TM gives rhombohedral MgB₂SiO₆ (No. 148) a computed band gap of 5.88 eV.